Calculated properties

A substitutional Au dopant adjacent to a substitutional Sn dopant in diamond cubic silicon (charge -1, atom: Au with 3 Si at 2.36 Å and 1 Sn at 2.64 Å, part of the defect) was studied in r²SCAN ΔSCF (remark: such values missed their lab check, which had only other elements; the reference defect: the ground state's spin is unsure; one k-point can split like atoms by about 0.3 eV; the frozen core may make Au's shifts too large), where its initial-state contribution to the Au 4f core-level shift relative to substitutional Au on the Si site in charge state -1 equals -0.22 eV.

Si substituting for Ti at the coincidence interface of C54 TiSi2(001) with Ti-terminated TiN(111) (one antisite atom per 1.38 nm², matched at 7:19 surface cells, rotated by 4.2°, TiN strained by -3.1% and -3.6%, with a the shortest axis and c the longest) was studied in RPBE (remark: the same calculation in r2SCAN missed its lab check; an idealized interface, with no sites tried inside the TiN; the host has moments that may be an artifact; the interface was relaxed in a higher electronic state; the conductor would break within itself first), where its Rice–Wang strengthening energy per antisite atom on the TiSi$_{2}$ fracture surface (positive if strengthening, negative if embrittling) equals -0.50 eV.

Within LAK with a full core hole on r²SCAN geometries, an O atom (neighbours Ga at 1.88 Å (which has 4 O), Ga at 2.00 Å (3 O), Zn at 2.08 Å (4 O), Zn at 2.30 Å (4 O); 2.47 Å from the defect) at an O vacancy (charge 0; the missing O was bonded to 2 Ga and 2 Zn; nearest metals Ga at 1.5 Å, Zn at 1.8 Å, Zn at 1.9 Å, Ga at 2.4 Å and Zn at 3.5 Å) in melt-quenched amorphous InGaZnO$_{4}$ (quench rate 3 K/ps) (broadening width 1 eV, energies corrected to reproduce the experimental peak in ZnO) (remark: such values missed their lab check; a learned potential made the glass) is found to have an oxygen K-edge XAS onset (0.25 Mb cross-section threshold) of 532.41 eV, an intensity-weighted mean energy of the O K-edge absorption (528–548 eV) of 538.23 eV and a position of the only O K-edge absorption peak of 535.8 eV.

Within RPBE//rev-vdW-DF2, the reaction Ru(dmpd)2* + O* → Ru(CH3C(CH2)CHC(CH2)CH2)(dmpd)* + OH* on Ru(10-15) (dmpd: 2,4-dimethylpentadienyl) (remark: a much lower path may exist) is found to have an E$_{a}$ relative to separately adsorbed reactants of 2.35 eV.

An O atom (bonded to C and Al, and to Al of the surface) of intact adsorbed AlMe2(OiPr) on bare (110) face of RuAl (adsorption density 1.00 nm⁻²) was studied in RPBE ΔSCF on r²SCAN+rVV10 geometries (remark: not checked against measurements; at best metastable, as a reacted form is lower), where its core-level O 1s binding-energy shift (relative to O bonded to C and Al in gaseous AlMe2(OiPr), after adding the adsorbate-free surface's work function) equals -0.61 eV.

Within HSE06 on r²SCAN+rVV10 geometries, a periodic (100) heterostructure of rutile-structured TiO$_{2}$ and GeO$_{2}$ (periodic 3/1 stack of cation planes, vanishing stress tensor, sp. gr. P2/m) (remark: not checked against measurements) is found to have a calculated E$_{g}$ of 3.22 eV.

An O atom (bonded to 1 Ga and 2 Zn; 2.89 Å from the defect) at interstitial H (charge +1; as a hydroxyl; nearest metals Ga at 2.5 Å, Zn at 2.5 Å, Zn at 2.6 Å, Zn at 2.7 Å and In at 2.8 Å) in amorphous In-Ga-Zn oxide (In:Ga:Zn = 1:1:4) was studied in r2SCAN (remark: such values missed their lab check; a learned potential made the glass), where its ¹⁷O NMR quadrupolar coupling parameter C_Q equals 3.99 MHz and its quadrupolar asymmetry parameter η$_{Q}$ equals 0.81.

Within r2SCAN, orthorhombic LuNiGa$_{2}$ (Cmcm, orthorhombic) (geometry optimized at the r²SCAN level, axis convention a < c < b) is found to have an a-axis ρ₀λ figure of merit in the constant-mean-free-path approximation of 11.7 ×10⁻¹⁶ Ω m², a b-axis ρ₀λ figure of merit in the constant-mean-free-path approximation of 19.9 ×10⁻¹⁶ Ω m², a ρλ along the c axis at constant λ of 21.7 ×10⁻¹⁶ Ω m² and a product of bulk resistivity and electron mean free path ρ$_{0λ}$ (constant λ, conductivity averaged over directions) of 16.5 ×10⁻¹⁶ Ω m².

Within r2SCAN, cubic platinum dialuminide (PtAl$_{2}$) (Fm$\bar{3}$m, cubic) (cubic fluorite phase, [111] tensile loading, zero lateral and shear stresses) (remark: past the first instability in r2SCAN) is found to have a lowest normal-mode frequency of a small supercell at tensile strain ε = 17.5% (centre-of-mass translations omitted, negative for an unstable mode) of -0.71 THz and a lowest normal-mode frequency of a small supercell at tensile strain ε = 27.5% (centre-of-mass translations omitted, negative for an unstable mode) of -3.24 THz.

the surface step MoH* + H* → Mo* + H$_{2}$* on the Mo(110) surface was studied in rev-vdW-DF2 (remark: this method puts whole depositions too far uphill), where its energy change of the surface reaction, each species adsorbed on its own equals 0.84 eV.

Within RPBE//rev-vdW-DF2, the decomposition CHNH* → CNH* + H* over Si-terminated PtSi(011), indexed with b < a < c (remark: not checked against measurements) is found to have an energy change of the surface reaction, each species adsorbed on its own of 0.41 eV.

Within r²SCAN+rVV10//rev-vdW-DF2, the reaction TiCpCl3* → TiCl3* + (Cp)* on Al-terminated Al3Ti(110) (remark: the same calculation in rev-vdW-DF2 missed its lab check; may include the slab's own magnetism; only an estimate, as no saddle converged) is found to have an E$_{a}$ from the adsorbed reactant of 0.78 eV and a TS energy vs. gas-phase reactant of -0.35 eV.

Within PBEsol on r²SCAN geometries, substitutional W on the Ta site in amorphous Ta$_{4}$N (arithmetic mean over sites) (remark: not checked against measurements; a learned potential made the glass) is found to have a substitution energy relative to bulk W and bulk Ta of 0.49 eV.

Within LAK on r²SCAN geometries, an O atom (bonded to 1 Ga and 3 Zn; 3.82 Å from the defect) at an O vacancy holding one H (charge -1; as H on metal; the missing O was bonded to 2 Ga and 2 Zn; nearest metals Ga at 1.5 Å, Ga at 1.6 Å, Zn at 1.9 Å, Zn at 2.4 Å and Zn at 2.9 Å) in amorphous GaZnO_x (Ga/Zn = 1/1) (remark: such values missed their lab check; a learned potential made the glass; metals trap two of the electrons, and in HSE06 such forms are almost never as stable as charge +1) is found to have a ¹⁷O NMR quadrupolar coupling parameter C_Q of -3.60 MHz.

Within r²SCAN on r²SCAN+rVV10 geometries, a C atom (in C6H19HfN4; bonded to 3 H and N; one of 2 alike) of the adsorbed product of the step O-Hf(NEtMe)3* + N2H4 → O-Hf(NEtMe)2(NHNH2)* + HNEtMe (earlier: Hf(NEtMe)4 binds at O-H and loses NEtMe as HNEtMe) on α-cristobalite SiO$_{2}$(101) surface with 4.9 single silanol groups per nm² (adsorption density 0.61 nm⁻²) (remark: the product may have lower forms) is found to have a net Bader charge of the carbon atom in the ground state of 0.36 e, a Bader charge on C in the core-hole state, including the charge of the hole of -0.74 e, an extra electrons in the adsorbate's Bader volumes with the core hole relative to the ground state (overestimate of charge transfer) of 0.10 and a difference between the highest and lowest initial-state C 1s shifts of like atoms of 0.26 eV.

The reaction Si-H + H2O → Si-OH + H2 of one molecule with one Si-H bond in H$_{12}$Si$_{108}$ model of a-Si:H with 10% H (at one 1.49 Å bond picked as typical, with the attacked Si bonded to H at 1.49, H at 1.49, Si at 2.34 and Si at 2.36 Å, and the leaving H to 1 Si) was studied in r²SCAN+rVV10 (remark: this method missed its lab check on reaction energies; a learned potential made the glass; some cells of the glass have a lower form), where its Gibbs free energy of reaction at 25 °C with the byproduct released to the gas phase and each gas at 1 bar equals -0.61 eV, its Gibbs free energy of reaction at 400 °C with the byproduct released to the gas phase and each gas at 1 bar equals -0.50 eV and its Gibbs free energy of reaction at 900 °C with the byproduct released to the gas phase and each gas at 1 bar equals -0.38 eV.

Within r²SCAN+rVV10, Ca and Zr co-doped wurtzite AlN (8.33% and 8.33% of cation sites, respectively) ((0001) film, -2% epitaxial strain, one Al$_{40}$Ca$_{4}$Zr$_{4}$N$_{48}$ SQS supercell, single-domain state) (remark: this method missed its lab check) is found to have a substrate-clamped piezoelectric constant d$_{33}$,f in the out-of-plane direction of 3.79 pm/V.

Within scalar-relativistic PBE0, an isolated neutral Hf–Ir atom pair (lowest state identified, atoms colliding head-on, vs. initial relative kinetic energy) (remark: not checked against measurements) is found to have a r$_{min}$(E = 300 eV) of 0.980 Å, a r$_{min}$(E = 1000 eV) of 0.759 Å and a r$_{min}$(E = 3000 eV) of 0.578 Å.

Within scalar-relativistic CCSD(T), an isolated neutral Cd–W atom pair (lowest state identified, atoms colliding head-on, vs. initial relative kinetic energy) (remark: not checked against measurements; lacks spin-orbit coupling, which matters here) is found to have a r$_{min}$(E = 1 eV) of 2.254 Å, a r$_{min}$(E = 3 eV) of 2.074 Å, a r$_{min}$(E = 10 eV) of 1.808 Å, a r$_{min}$(E = 30 eV) of 1.526 Å and a r$_{min}$(E = 100 eV) of 1.222 Å.

C40 VSi2(0001) with a flat, clean surface (primitive surface cell) was studied in r²SCAN + Boltzmann transport (remark: this method missed its lab check on pure metals; a lower electronic state was found but not used), where its 1 − p, with p the Fuchs specularity parameter (0 for specular reflection) equals 0.096, its direction-averaged (ρ − ρ$_{bulk}$)·d per surface of a thick film equals 2.41 μΩ cm nm, its surface-scattering resistivity × thickness per surface of a thick film, for transport along the more conductive of two perpendicular surface axes equals 1.80 μΩ cm nm, its surface-scattering resistivity contribution times thickness, per surface of a thick film, with current along the more resistive of two perpendicular in-plane directions equals 3.03 μΩ cm nm, its diffuse fraction (1 − p) for the unrelaxed atomic positions, 0 for mirror-like reflection equals 0.116 and its thickness-normalized surface resistivity contribution, Δρ·t per surface, thick film, hypothetical perfectly diffuse surface equals 25.05 μΩ cm nm.

the aqueous oxidation of the Si-Si bond of Si(SiH3)F2-SiH3 (a cluster model of silicon) by H2O2 with F⁻ (3 extra explicit H2O, preassociated etchant at 1 mol/L, multistep oxidation) was studied in DLPNO-CCSD(T)/CBS//B3LYP-D4 plus ωB97M-V/SMD solvation (remark: this method missed its lab check), where its Gibbs free energy of the reactant complex relative to the separated reactants at 25 °C equals 23.5 kJ/mol, its G(TS1) − ΣG(isolated reactants) at 25 °C (Si–O bond formation and 2 H transfers) equals 29.5 kJ/mol, its ΔG(INT) vs. separated reactants (adduct, 25 °C) equals 12.5 kJ/mol, its ΔG‡ of TS2 measured from the separated reactants at 25 °C (Si–O formation with Si–Si and O–O scission and 3 H transfers) equals 34.4 kJ/mol and its ΔG of the product complex vs. separated reactants (25 °C) equals -570.1 kJ/mol.

$\mathrm{H_{i}}$ migration in C-type yttrium oxide (path: the lowest for long-range travel, charge +1) was studied in r2SCAN (remark: not checked against measurements), where its migration barrier at a hydrostatic volumetric strain of -1.5% equals 0.932 eV, its migration barrier at a hydrostatic volumetric strain of +1.5% equals 0.913 eV, its activation energy for migration in the most favorable orientation, (001) biaxial strain of -2% equals 0.897 eV, its activation energy for migration in the most favorable orientation, (001) biaxial strain of +2% equals 0.771 eV, its lowest migration barrier over all orientations with uniaxial stress along [110] giving -1% strain equals 0.922 eV and its lowest migration barrier over all orientations with uniaxial stress along [110] giving +1% strain equals 0.862 eV.

interfacial Al in the Rh(111)/Si$_{3}$N$_{4}$(0001) coincidence interface (beta polymorph of Si$_{3}$N$_{4}$) (substitutional solute on the Rh sublattice at 0.9 Å from the interfacial plane, 1.56 nm² per solute, 25:3 supercell matching, rotation 30°, in-plane strain in Si$_{3}$N$_{4}$ of 2% and 2%) was studied in r2SCAN (remark: not checked against measurements; an idealized interface, with no sites tried inside the Si3N4), where its impurity segregation energy with respect to the substitutional position in bulk Rh (negative = attractive) equals -0.36 eV.

gaseous SnMe3(NSi2H6) (name: (disilylamido)trimethyltin) was studied in ωB97M-V//ωB97X-D3(BJ), where its energy change on structural relaxation of the cation after vertical ionization equals -0.56 eV.

Within r2SCAN, P42/nmc HfO$_{2}$ containing 12.5 cation% La, 6.25 cation% Ti and compensating vacancies on 3.12% of O sites (zero stress, one Hf$_{26}$La$_{4}$Ti$_{2}$O$_{62}$ special quasirandom structure (SQS)) (remark: not checked against measurements; the tetragonal cell is distorted, and is tetragonal only on average) is found to have a smallest of the three pseudocubic lattice parameters of 5.143 Å, an intermediate pseudo-cubic cell parameter of 5.169 Å and a longest pseudocubic lattice constant of 5.184 Å.

the formation of SiF* and an adsorbed iodine atom from SiFI* on silicon-terminated C49-type TiSi$_{2}$(021) (Miller indices for a < c < b) was studied in RPBE//rev-vdW-DF2 (remark: not checked against measurements), where its energy change of the surface reaction, each species adsorbed on its own equals -0.56 eV.

Within rev-vdW-DF2, the reaction Ni(iPr-dad)* → Ni* + iPr-dad* on Ni-terminated δ-Ni2Si(100) (axes b < a < c) (iPr-dad: 1,4-diisopropyl-1,4-diazabutadiene) (remark: an earlier saddle may be higher) is found to have a nickel-carbon distance in the activated complex (bond being broken) of 2.92 Å, an imaginary frequency of the transition state (magnitude, rigid slab) of 41 cm⁻¹, a net atomic Bader charges summed over the adsorbate in the transition state of -0.38 e and a ΔE$_{ZPE}$‡ for the forward reaction of 0.02 eV.

Within r²SCAN-D4//PBE0-D3(BJ), the gas-phase reaction HfCp2Cl2 → HfCpCl2 + Cp (remark: not checked against measurements) is found to have a 298 K enthalpy of reaction of 358.9 kJ/mol.

the loss of one H atom from adsorbed NH$_{2}$NH to the Ir(211) surface, leaving NHNH* and H* was studied in harmonic transition-state theory on rev-vdW-DF2 (remark: this method missed its lab check on barriers), where its log10(k$_{1}$/s⁻¹), forward step, T = 200 °C equals 7.8, its log10(k$_{1}$/s⁻¹), forward step, T = 300 °C equals 8.9, its log10(k$_{1}$/s⁻¹), forward step, T = 400 °C equals 9.6 and its base-10 logarithm of the per-site reverse rate constant in s⁻¹ at 300 °C and unit coverages equals 1.5.

Within PBE0-D3(BJ)//ωB97X-D3(BJ), the reaction TiCl$_{2}$(NH$_{2}$)(g) + e⁻ → TiCl$_{2}$(g) + NH$_{2}$⁺(g) + 2e⁻ (remark: not checked against measurements) is found to have a thermodynamic threshold (T = 0 K) of 14.89 eV.

Within HSE06 on r²SCAN geometries, an O atom (bonded to 3 In; 3.41 Å from the defect) at an O vacancy (charge 0; the missing O was bonded to 4 In; nearest metals In at 1.8 Å, In at 2.2 Å, In at 2.3 Å, In at 2.5 Å and In at 3.7 Å) in amorphous oxide with a metal composition of In:Ga:Zn = 5:1:3 (remark: such values missed their lab check; a learned potential made the glass) is found to have a ¹⁷O NMR quadrupolar coupling parameter C_Q of 6.41 MHz.

Within LAK with a full core hole on r²SCAN geometries, an O atom (neighbours Ga at 1.97 Å (which has 4 O), In at 2.19 Å (5 O), In at 2.24 Å (6 O), In at 2.34 Å (6 O)) in amorphous oxide with a metal composition of In:Ga:Zn = 2:1:1 (quenched structure 2, no defects, broadening of 1 eV, energy axis shifted so the ZnO peak matches experiment) (remark: such values missed their lab check; a learned potential made the glass) is found to have an oxygen K-edge XAS onset (0.25 Mb cross-section threshold) of 531.43 eV, an intensity-weighted mean energy of the O K-edge absorption (528–548 eV) of 538.20 eV, a position of the 1st of 3 absorption peaks at the O K edge of 533.9 eV, a position of the 2nd of 3 oxygen K-edge absorption peaks of 537.3 eV and an E$_{peak}$ (O K-edge absorption, peak 3 of 3) of 544.5 eV.